Simulation summary

the bond-breaking step HCOOH* → COOH* + H* on fluorine-precovered rhodium (111), 9.9 F nm⁻² (surface cell area 1.01 nm²) was studied in optB88-vdW//rev-vdW-DF2 (remark: the same calculation in rev-vdW-DF2 missed its lab check on clean surfaces' barriers; the barrier may be too high, as the path starts above the reactants' lowest state; the clean surface's value is doubtful), where its energy of the transition state less that on the clean surface, both relative to the gas equals -0.04 eV.
Within RPBE//rev-vdW-DF2, the reaction Ru(Me-amd)2(CO)2* + O* → Ru(CH3NC(CH3)NCH2)(Me-amd)(CO)2* + OH* on Ru(0001) precovered with 5.0 O per nm² (1.59 nm² cell, Me-amd: N,N'-dimethylacetamidinate) (remark: the clean surface was searched harder than the layer; the clean surface's cell may differ in width) is found to have an energy of the transition state less that on the clean surface, both relative to the gas of 1.82 eV.
Within rev-vdW-DF2, the reaction CO2* → CO* + O* on Ir(211) precovered with 5.5 O per nm² (1.09 nm² cell) (remark: this method missed its lab check on clean surfaces' barriers; it binds differently on the clean surface) is found to have an energy of the transition state less that on the clean surface, both relative to the gas of 0.80 eV.
Within r²SCAN+rVV10//rev-vdW-DF2, CH3CH(CH3)OH(ads) → CH3CH(CH2)OH(ads) + H(ads) on Mo(110) at a PhEt precoverage of 1.7 nm⁻² (1.75 nm² cell, PhEt: ethylbenzene) (remark: the same calculation in rev-vdW-DF2 missed its lab check on clean surfaces' barriers; the search may have missed a lower arrangement of the layer; the clean surface's cell may differ in width) is found to have an energy of the transition state less that on the clean surface, both relative to the gas of 0.34 eV.